{"compound": "PdFe3", "space_group": "P2/m, #10", "method": "PBEsol", "mean distance from the Pd site to its 8 nearest neighbours [Å]": 2.562}